Computed values

Formula; Space group; Functional; Computed band gap E_g [eV]
CuHg2GaSe4; No. 39; SOGGA11-X; 2.16
Y5Ge2O12; C2/m; AM05; 0.00